Simulation summary

With PBEsol, we obtain for HfGe3Si2N8 [C2] an electron effective mass m* of 0.35 m₀. Calculations on GaAl₂ [P-3m1] (biaxially strained by -1.2% in the (0001) plane) with BLYP (remark: doubtful: the k-mesh, or the interpolation on it, may be too coarse) yield an avg. in-plane stress (+ = tension) of -1.200 GPa. Calculations on ordered Ga₀.₅Al₀.₅As [R3m] with HSEsol yield a computed E_g (direct) of 1.814 eV. Calculations on Rb₂SrGeI₆ [P4/mmm] (at 1.5 GPa) with PET-OMat-S (machine-learned potential) yield an average volume per atom of 44.7 Å^3/atom. Calculations on an atomically thin sheet of HfNbSe₄ (cell parameters taken from HfVSe₄) with r²SCAN yield a density of states within about 0.2 eV of the Fermi energy of 0.369 states/eV per atom. Calculations on TiVW2N2 [C2221] (-3% biaxial strain in the (001) plane, other dimensions held) with PET-OMat-S (machine-learned potential) yield a strain energy per atom of 36.27 meV/atom and an avg. in-plane stress (+ = tension) of -18.16 GPa. With r2SCAN+D3(BJ), we obtain for ordered Sn₀.₅Ge₀.₅Se₂ [P-3m1] (-2.4% axial strain in the [0001] direction) a computed E_g (direct) of 0.701 eV. With PET-MAD-S 1.6+D3(BJ) (machine-learned potential), we obtain for Sb₂Se₂Te [R3m] (biaxially strained by +1.5% in the (0001) plane) a strain energy per atom of 2.857 meV/atom and an avg. in-plane stress (+ = tension) of 1.050 GPa. Calculations on BiTlSe₂ [R-3m] with r²SCAN yield a lowest optical-branch frequency at the BZ center (negative for an imaginary mode) of 40.35 cm-1. With PBEsol, we obtain for SnHfO4 [P-421m] (-1.5% uniaxial strain along [110]) an average volume per atom of 12.2 Å^3/atom. Calculations on NiVAs₂ [Pmn2₁] (-0.8% axial strain in the [100] direction) with CHGNet 0.3.0 (machine-learned potential) yield an average volume per atom of 15.0 Å^3/atom. With PBE, we obtain for In₇PAs₃Sb₃ [Imm2] (biaxially strained by -2% in the (001) plane) a unit-cell parameter a of 4.406 Å, a b of 4.406 Å, a lattice parameter c of 45.25 Å, a mass density of 5.386 g/cc, a mean distance to the closest neighbouring atom of 2.702 Å and a shortest As–neighbor distance in the first coordination shell of 2.684 Å.